Calculated properties

We ran TASK on a-La2O3/a-HfO2 interface with a nearby oxygen vacancy (0.4 Å from interface 2 in a-La2O3, coordinated by 1 Hf and 3 La) (remark: one site in one model; the defect moves or rebonds away from this site; a lower structure may be missing; the same calculation in HSE06 missed its lab check) and found that its thermodynamic transition level ε(+2/+1) relative to the valence band maximum of amorphous La2O3 is 2.87 eV. We ran HSE06 on interstitial-type H defect near the boundary of non-crystalline La2O3 on non-crystalline SiO2 (distance to interface 1 = 2.8 Å, in a-La2O3, local coordination 1 La + 1 O at q = +1, 4 La at q = -1) (remark: one site in one model; a metastable level; the H stays a proton, with its electrons on the stack's own atoms; this method missed its lab check) and found that its thermodynamic transition level ε(+1/0) relative to the valence band maximum of amorphous La2O3 is 4.13 eV, its energy from the +1/0 transition level up to the amorphous La2O3 CBM is 0.60 eV, its thermodynamic transition level ε(+1/0) relative to the valence band maximum of amorphous SiO2 is 6.23 eV and its energy from the +1/0 transition level up to the amorphous SiO2 CBM is 1.24 eV.